First-principles data

Formula & Symmetry & Theory & Result \\
\hline
monoclinic LuO$_{7}$ScSi$_{2}$ & C2 & vdW-DF-C09 & hole mass (harmonic mean over directions) 2.815 m_e \\
tetragonal Al$_{2}$Se$_{4}$Sr & P4/nbm & AM05 & volume 26 Å³ per atom \\